Formula  Space group  Case  Functional  Lowest Ti–W antisite pair formation energy [eV]
B2 Ti1 W1  No. 38  elements: Ti and W  r²SCAN  0.37